With rVV10, we obtain for an isolated sheet of trigonal Ge2 Sn1 Te3 [P3m1] (1L nanosheet) an energy of cleavage of 0.93 J m-2.
Calculations on Zr6AlC4 [P21/m] with mBEEF yield a density of states within about 0.4 eV of the Fermi energy of 0.341 states/eV per atom.
Calculations on Co substituting for Mg in wolframite-type MgWO4 [P2/c] (1 in 8) with PBEsol+DMFT yield a long-time d-shell moment in the paramagnet (maximum over sites) of 2.850 μ_B and a largest equal-time local magnetic moment of any d shell of 2.881 μ_B.
With PBEsol, we obtain for a neutral native N interstitial (N_{i}) in cubic boron nitride (BN) [F-43m] (54-atom supercell) a total spin moment m_s of the cell of 1.001 μ_B and a maximum local spin moment of 0.272 μ_B.
Calculations on Si substituting for Se (site 1 of 2) in 4Hb-TaSe2 [P63/mmc] (1 in 24) with rVV10 yield an energy of substitution of 2.08 eV.
Calculations on a sheet of W3Mo2S6Se4 [Cm] (1 layer) with r2SCAN+D3(BJ) yield an energy of cleavage of 0.46 J m-2.
With BEEF-vdW, we obtain for La incorporated on the Sr sublattice (LaSr) in monoclinic Ga2 Sr1 Y1 Zn2 [C2/m] (1 out of 4) (remark: doubtful: it includes the strain energy of another functional's geometry) an energy of substitution of -0.21 eV.
With PBEsol, we obtain for the (010) surface of HgZn4SeTe4 [Cm] (6.4 Å film) a γ_surf of 0.31 J m-2.